Calculated properties

DFT (r2SCAN) gives N diffusion along the Σ3(112)[1-10] symmetric tilt GB in fcc Ir (remark: this method missed its lab check) a migration barrier of the interstitial N (along [1-10]) of 0.68 eV and a migration barrier of the interstitial N (along [11-1]) of 1.45 eV.